Computed values

compound & system & functional & remark & O 1s core-level binding energy (CLBE, from the surface's pre-adsorption vacuum level, aligned to one measured peak) [eV] & XPS chemical shift of O 1s from the substrate component [eV] \\
\hline
amorphous HfO$_2$ with 6.7 F atoms/nm² & O atom (bonded to C) of intact adsorbed CO2, coverage 0.84 × 10¹⁴ cm⁻² & HSE06 ΔSCF on r2SCAN+rVV10 geometries & its lab check passed, but had no case like this; one small patch, and a learned potential made the glass; the surface is metastable, as it has a lower form; a bond of the surface opens; less sure, as electrons probably drifted into a level that the hole pulls down & 541.36 & 5.73 \\